Calculated properties

r2SCAN on HSE06 geometries gives a complex of nitrogen replacing oxygen and zinc replacing indium (N_O–Zn_In) in bixbyite In₂O₃ (space group No. 206) (charge +2, spin 1, on the In site with 6 O at a mean 2.19 Å, about C1 symmetry, nucleus: In with 5 O at 2.09 to 2.18 Å, 2.68 Å from the atom with the most spin) a quadrupole coupling eQVzz/h of ¹¹⁵In of 286 MHz and a net spin on the atom (in its Voronoi cell) of 0.014 electrons.